crystal & space group & observed & method & remark & result \\
\hline
willemite-II Si3N4 & I-43d & Si3N4 (hexagonal): Young's modulus 304 GPa; Si3N4 (phase not stated): shear modulus 122 GPa (ceramic, hot-pressed, ultrasonic pulse) & r2SCAN & - & shear modulus (Hill average) 164.7 GPa; Young's modulus (Hill average) 411.7 GPa; elastic constant C11 406.9 GPa; elastic constant C12 208.0 GPa; elastic constant C44 230.9 GPa \\
Ga$_{4}$Al$_{4}$N$_{7}$Sb & Cm & - & PET-OMat-S (machine-learned potential) & - & shear modulus (Hill average) 70.40 GPa; Young's modulus (Hill average) 174.3 GPa; Poisson's ratio (Hill average) 0.238; longitudinal speed of sound in a polycrystal 6.486 km/s; transverse speed of sound in a polycrystal 3.801 km/s; elastic Debye temperature 534.7 K \\
Fe4Co3Ni & P4/mmm & - & EAM (force field) & - & shear modulus (Hill average) 61.30 GPa; Young's modulus (Hill average) 164.4 GPa; elastic constant C11 199.4 GPa; elastic constant C12 158.6 GPa; elastic constant C13 158.4 GPa; elastic constant C33 199.2 GPa \\
Cu$_{2}$GaAlO$_{4}$ (copper gallium aluminum oxide) & P-3m1 & - & PBEsol & - & shear modulus (Hill average) 70.59 GPa; Young's modulus (Hill average) 186.6 GPa; elastic constant C11 268.0 GPa; elastic constant C12 83.18 GPa; elastic constant C13 102.5 GPa \\
Mn-Co-Ni compound MnCo$_{4}$Ni$_{3}$ & P-4m2 & - & SevenNet-l3i5 (machine-learned potential) & - & shear modulus (Hill average) 89.09 GPa; Young's modulus (Hill average) 226.0 GPa; elastic constant C11 223.2 GPa; elastic constant C12 133.8 GPa; elastic constant C13 126.0 GPa; elastic constant C33 244.5 GPa \\
Hg$_{4}$SSe$_{2}$Te & Amm2 & - & LDA & doubtful & shear modulus (Hill average) 14.54 GPa; Young's modulus (Hill average) 40.12 GPa; Poisson's ratio (Hill average) 0.379; longitudinal speed of sound in a polycrystal 3.036 km/s; transverse speed of sound in a polycrystal 1.338 km/s; elastic Debye temperature 147.0 K \\
Mg$_{2}$SnSiO$_{6}$ & R3 & - & MACE-MPA-0 (machine-learned potential) & - & shear modulus (Hill average) 84.72 GPa; Young's modulus (Hill average) 214.9 GPa; elastic constant C11 322.9 GPa; elastic constant C12 125.0 GPa; elastic constant C13 66.64 GPa; elastic constant C33 253.7 GPa \\
Re$_{3}$MoO$_{12}$ (rhenium molybdenum oxide) & P4/mmm & - & PET-OMat-S (machine-learned potential) & - & shear modulus (Hill average) 107.5 GPa; Young's modulus (Hill average) 278.1 GPa; Poisson's ratio (Hill average) 0.294; longitudinal speed of sound in a polycrystal 7.566 km/s; transverse speed of sound in a polycrystal 4.089 km/s; elastic Debye temperature 568.3 K \\
Pb$_{2}$ZrSnO$_{6}$ (lead zirconium tin oxide) & Cm & - & PBE & - & shear modulus (Hill average) 57.33 GPa; Young's modulus (Hill average) 147.6 GPa; Poisson's ratio (Hill average) 0.287; longitudinal speed of sound in a polycrystal 4.866 km/s; transverse speed of sound in a polycrystal 2.657 km/s \\
SnSi$_{3}$O$_{8}$ & C2 & - & rigid-ion Morse (force field) & - & shear modulus (Hill average) 21.66 GPa; Young's modulus (Hill average) 37.69 GPa \\
Ru$_{2}$Co$_{2}$PdSi$_{10}$ (ruthenium cobalt palladium silicide) & R3m & - & MACE-MPA-0 (machine-learned potential) & - & shear modulus (Hill average) 23.40 GPa; Young's modulus (Hill average) 66.98 GPa; elastic constant C11 189.2 GPa; elastic constant C12 134.8 GPa; elastic constant C13 151.7 GPa; elastic constant C33 219.3 GPa \\
Ge$_{4}$N$_{4}$OS & Cm & - & MACE-MPA-0 (machine-learned potential) & - & shear modulus (Hill average) 45.24 GPa; Young's modulus (Hill average) 112.8 GPa; Poisson's ratio (Hill average) 0.246; longitudinal speed of sound in a polycrystal 5.515 km/s; transverse speed of sound in a polycrystal 3.198 km/s; elastic Debye temperature 430.2 K \\